DFT results

| Formula | Symmetry | Functional | Result |
|---|---|---|---|
| Ir2 Ti1 V6 Zr3 | R3m | GGA-PBEsol | average volume per atom 15.7 Å³ per atom |
| Hf4CoBi2 | I4/mcm | GGA-PBEsol | compression modulus 93 GPa |